At the HSE06 level, an O vacancy near the interface of amorphous ZrO2 on amorphous Al2O3 (0.3 Å into the amorphous Al2O3 from interface 2, at a site bonded to 1 Al + 2 Zr) (remark: one site in one model; shallow levels aren't counted; the defect moves or rebonds away from this site; a lower structure may be missing) shows a stable charge state q at EF = EV (amorphous ZrO2) of 2 e and a stable charge state with the Fermi level at the conduction band minimum of a-ZrO2 of 0.00 e.